HSE06 on r2SCAN+rVV10 geometries gives a free-standing (100) film of 2 cation layers cut from antipolar orthorhombic (Pbca) ZrO2 (indexed on a 10.1 × 5.3 × 5.1 Å cell, bare) (remark: not checked against measurements; it may have no barrier to the lower form; only metastable) a surface energy (mean of both faces) of 1.58 J/m2, an energy relative to the bulk monoclinic (P21/c) phase of 1378.2 meV per cation and a magnitude of the difference between its faces' vacuum levels of 0.00 eV.

one-shot HSE06 on r2SCAN+rVV10 orbitals and geometries gives a free-standing (010) slab of antipolar orthorhombic (Pbca) Hf<sub>0.5</sub>Zr<sub>0.5</sub>O<sub>2</sub> with 6 cation layers (orientation referred to a 10.0 Å × 5.2 Å × 5.1 Å cell, cation planes alternately Hf and Zr, 2 surface O replaced 1:1 with NH per 51 Å² on each face) (remark: not checked against measurements) a surface energy (mean of both faces, relative to the crystal and free NH3 and H2O at 0 K) of 2.19 J/m2, an energy relative to the bulk monoclinic (P21/c) phase and free NH3 and H2O at 0 K of 631.8 meV per cation and an energy of the crystal that it was cut from relative to the bulk monoclinic (P21/c) phase of 54.8 meV per cation.

LDA on rescaled PBEsol geometries gives the (553) surface of TiN in Fm-3m (unreconstructed, vicinal to Ti-ended (111), lowest-energy edge termination in PBEsol at midway chemical potentials, whose least coordinated atom is Ti with 3 neighbours, with 0.67 more N atoms per period than the crystal and its terraces would have) (remark: not checked against measurements) a surface energy (chemical potentials midway between the pure elements' limits) of 3.88 J/m2.

PBEsol on r2SCAN+rVV10 geometries gives an unsupported (11-20) film of hexagonal (P-3m1) La<sub>2</sub>O<sub>3</sub>, 8 cation layers thick (indexed in a 3.9 × 3.9 × 6.1 Å basis, double-sided HF adsorption, 2 per side per 41 Å² cell) (remark: not checked against measurements) a surface energy (mean of both faces, relative to the crystal and free HF at 0 K) of -0.68 J/m2, an energy relative to the bulk hexagonal (P-3m1) phase and free HF at 0 K of -220.4 meV per cation and an energy change from the bare film (per HF taken up, negative if favorable) of -2.265 eV.